DFT results

With r²SCAN, we obtain for CoAl (space group Pm-3m) (in shear on (123) along [11-1], other stresses relaxed) (remark: run without spin, though a magnetic state lies lower at the highest stress) a shortest Co-Co distance (among the unstrained crystal's neighbours, at the highest stress) of 2.6 Å, a longest Co-Co distance (among the unstrained crystal's neighbours, at the highest stress) of 3.23 Å, a shortest Al-Al distance (among the unstrained crystal's neighbours, at the highest stress) of 2.6 Å, a longest Al-Al distance (among the unstrained crystal's neighbours, at the highest stress) of 3.23 Å, a shortest Co-Al distance (among the unstrained crystal's neighbours, at the highest stress) of 2.42 Å and a longest Co-Al distance (among the unstrained crystal's neighbours, at the highest stress) of 2.70 Å.